{"compound": "Sc2C3N6", "space_group": "C2/m, monoclinic", "method": "optB88-vdW", "calculated band-gap energy [eV]": 1.73}
{"compound": "BaSrNi6", "space_group": "R-3m", "system": "2 + 2 superlattice", "method": "r2SCAN meta-GGA", "calculated band-gap energy [eV]": 0.00}
{"compound": "Rh3Co", "space_group": "Pm-3m, cubic", "method": "PBEsol+DMFT", "calculated band-gap energy [eV]": 0.00}
{"compound": "Sc2TaNbN4", "space_group": "R3m, rhombohedral", "system": "m/n superlattice, m = 2, n = 2", "method": "DFT (PBEsol)", "calculated band-gap energy [eV]": 0.00}
{"compound": "chalcopyrite AgGaS2", "method": "r2SCAN meta-GGA", "remark": "doubtful: two programs disagree under PBEsol", "calculated band-gap energy [eV]": 1.54, "expt.": "band gap 2.64 eV (chalcopyrite)"}
{"compound": "HfZrTi2Te8", "space_group": "P2/m, monoclinic", "system": "m/n superlattice, m = 2, n = 2", "method": "HSE06+D3(BJ)", "calculated band-gap energy [eV]": 0.00}
{"compound": "AlB2", "space_group": "P6/mmm, hexagonal", "method": "PBEsol+SOC", "calculated band-gap energy [eV]": 0.00}
{"compound": "RhIn2", "space_group": "P4/mmm, tetragonal", "method": "DFT (PBEsol)", "calculated band-gap energy [eV]": 0.00}